Calculated properties

DFT (r2SCAN) predicts that an In atom (with a share of the trapped electrons; neighbours O at 2.10, 2.17, 2.24, 2.37 and 2.49 Å; nearest metal In at 3.07 Å; 1.82 Å from the defect) at an O vacancy holding one H (charge -1; as H on metal; the missing O was bonded to 2 In and 1 Zn; nearest metals In at 1.6 Å, In at 1.8 Å, Zn at 2.3 Å, In at 3.2 Å and In at 3.3 Å) in amorphous In-Zn oxide (In:Zn = 1:1) (remark: a learned potential made the glass; the structure isn't a minimum in HSE06; it may ionize in a larger cell; metals trap two of the electrons, and in HSE06 such forms are almost never as stable as charge +1) has a s-electron gain inside the atomic sphere vs. the same atom with no defect of 0.06. DFT (r2SCAN) gives a Ga atom (with a share of the trapped electrons; neighbours O at 1.85, 1.86 and 1.97 Å; nearest metal Ga at 2.67 Å; 1.67 Å from the defect) at an O vacancy (charge 0; the missing O was bonded to 2 Ga and 1 Zn; nearest metals Ga at 1.6 Å, Ga at 1.7 Å, Zn at 2.6 Å, Ga at 3.3 Å and Zn at 3.5 Å) in a-InGaZnO₄ (low density, 5.24 g/cc) (remark: a learned potential made the glass) a s-electron gain inside the atomic sphere vs. the same atom with no defect of 0.06. DFT (r2SCAN) predicts that an In atom (with a share of the trapped electrons; neighbours O at 2.11, 2.18, 2.34 and 2.39 Å; nearest metal Ga at 2.70 Å; 2.01 Å from the defect) at an O vacancy (charge 0; the missing O was bonded to 3 In and 1 Ga; nearest metals Ga at 1.8 Å, In at 2.0 Å, In at 2.4 Å, In at 2.5 Å and Ga at 3.5 Å) in amorphous InGaZnO_x (In/Ga/Zn molar ratio 2/1/2) (remark: a learned potential made the glass) has a s-electron gain inside the atomic sphere vs. the same atom with no defect of 0.12. DFT (r2SCAN) predicts that an In atom (with a share of the trapped electrons; neighbours O at 2.08, 2.15 and 2.16 Å; nearest metal Zn at 2.74 Å; 1.78 Å from the defect) at an O vacancy holding one H (charge -1; as H on metal; the missing O was bonded to 1 In and 2 Ga; nearest metals Zn at 1.7 Å, In at 1.8 Å, In at 2.3 Å, In at 2.4 Å and Ga at 3.5 Å) in amorphous InGaZnO_x (In/Ga/Zn molar ratio 4/1/1) (remark: a learned potential made the glass; metals trap two of the electrons, and in HSE06 such forms are almost never as stable as charge +1) has a s-electron gain inside the atomic sphere vs. the same atom with no defect of 0.12. DFT (r2SCAN) predicts that an In atom (with a share of the trapped electrons; neighbours O at 2.14, 2.15 and 2.26 Å; nearest metal Zn at 2.53 Å; 2.33 Å from the defect) at an O vacancy holding one H (charge -1; as H on metal; the missing O was bonded to 1 In, 1 Ga and 2 Zn; nearest metals Zn at 2.1 Å, In at 2.3 Å, Zn at 2.3 Å, Ga at 2.5 Å and Ga at 3.4 Å) in amorphous InGaZnO_x (In/Ga/Zn molar ratio 1/1/2) (remark: a learned potential made the glass; metals trap two of the electrons, and in HSE06 such forms are almost never as stable as charge +1; includes a lasting rearrangement of the glass) has a s-electron gain inside the atomic sphere vs. the same atom with no defect of 0.21. DFT (r2SCAN) predicts that a Ga atom (with a share of the trapped electrons; neighbours O at 1.85, 1.89 and 1.95 Å; nearest metal Ga at 2.54 Å; 2.38 Å from the defect) at interstitial H (charge -1; as a hydroxyl; nearest metals Ga at 2.4 Å, In at 2.7 Å, In at 2.8 Å, Ga at 3.1 Å and Zn at 3.4 Å) in amorphous InGaZnO_x (In/Ga/Zn molar ratio 1/3/2) (remark: a learned potential made the glass; metals trap two of the electrons, and in HSE06 such forms are almost never as stable as charge +1) has a s-electron gain inside the atomic sphere vs. the same atom with no defect of 0.07. DFT (r2SCAN) predicts that a Zn atom (with a share of the trapped electrons; neighbours O at 1.96, 1.98 and 2.01 Å; nearest metal Zn at 2.39 Å; 6.14 Å from the defect) at interstitial H (charge -1; as a hydroxyl; nearest metals Zn at 2.3 Å, Zn at 2.4 Å, Zn at 2.8 Å, Zn at 2.8 Å and In at 2.8 Å) in amorphous In-Ga-Zn oxide (In:Ga:Zn = 5:1:6) (remark: a learned potential made the glass; it may ionize in a larger cell; metals trap two of the electrons, and in HSE06 such forms are almost never as stable as charge +1; includes a lasting rearrangement of the glass) has a s-electron gain inside the atomic sphere vs. the same atom with no defect of 0.06. DFT (r2SCAN) predicts that a Ga atom (with a share of the trapped electrons; neighbours O at 1.83, 1.83 and 1.93 Å; nearest metal Zn at 2.64 Å; 1.58 Å from the defect) at an O vacancy (charge 0; the missing O was bonded to 1 Ga and 3 Zn; nearest metals Ga at 1.6 Å, Zn at 1.6 Å, Zn at 1.9 Å, Zn at 2.5 Å and Zn at 3.3 Å) in amorphous InGaZnO_x (In/Ga/Zn molar ratio 1/3/6) (remark: a learned potential made the glass) has a s-electron gain inside the atomic sphere vs. the same atom with no defect of 0.06. DFT (r2SCAN) gives a Ga atom (with a share of the trapped electrons; neighbours O at 1.86, 1.90 and 1.98 Å; nearest metal Ga at 2.36 Å; 3.91 Å from the defect) at an O vacancy holding one H (charge -1; as H on metal; the missing O was bonded to 3 Ga; nearest metals Ga at 1.6 Å, Ga at 1.9 Å, Ga at 2.4 Å, Ga at 3.2 Å and Ga at 3.5 Å) in am-Ga₂O₃ (remark: a learned potential made the glass; metals trap two of the electrons, and in HSE06 such forms are almost never as stable as charge +1) a s-electron gain inside the atomic sphere vs. the same atom with no defect of 0.11. DFT (r2SCAN) predicts that an In atom (with a share of the trapped electrons; neighbours O at 2.07, 2.13, 2.17 and 2.34 Å; nearest metal Ga at 2.88 Å; 1.51 Å from the defect) at an O vacancy (charge 0; the missing O was bonded to 2 In and 1 Ga; nearest metals In at 1.5 Å, In at 1.8 Å, Ga at 1.9 Å, Ga at 3.5 Å and In at 3.6 Å) in amorphous In-Ga-O with In:Ga = 2:1 (remark: a learned potential made the glass) has a s-electron gain inside the atomic sphere vs. the same atom with no defect of 0.11. DFT (r2SCAN) predicts that an In atom (with a share of the trapped electrons; neighbours O at 2.08, 2.19, 2.29, 2.49 and 2.51 Å; nearest metal Ga at 2.62 Å; 2.97 Å from the defect) at interstitial H (charge -1; as a hydroxyl; nearest metals In at 2.8 Å, In at 2.8 Å, In at 2.9 Å, In at 3.0 Å and In at 3.1 Å) in amorphous InGaZnO_x (In/Ga/Zn molar ratio 2/1/1) (remark: a learned potential made the glass; it may ionize in a larger cell; metals trap two of the electrons, and in HSE06 such forms are almost never as stable as charge +1; includes a lasting rearrangement of the glass) has a s-electron gain inside the atomic sphere vs. the same atom with no defect of 0.12. DFT (r2SCAN) predicts that an In atom (with a share of the trapped electrons; neighbours O at 2.14, 2.23 and 2.45 Å; H at 1.97 Å; nearest metal In at 3.24 Å; 1.52 Å from the defect) at an O vacancy holding one H (charge -1; as H on metal; the missing O was bonded to 3 In; nearest metals In at 1.5 Å, In at 2.1 Å, In at 2.4 Å, Zn at 2.4 Å and In at 3.6 Å) in amorphous In-Zn oxide (In:Zn = 2:1) (remark: a learned potential made the glass; it may ionize in a larger cell; metals trap two of the electrons, and in HSE06 such forms are almost never as stable as charge +1; includes a lasting rearrangement of the glass) has a s-electron gain inside the atomic sphere vs. the same atom with no defect of 0.14.